* Zr3Cd2O8 in C2/m, #12: r2SCAN shortest center-to-vertex distance in the O coordination polyhedron 2.054 Å, maximum distance from O to its first-shell neighbors 2.371 Å
* MgHgO2 in R-3m, +2.4% uniaxial strain along [0001]: r2SCAN (remark: doubtful: two programs disagree under PBEsol) shortest center-to-vertex distance in the O coordination polyhedron 2.019 Å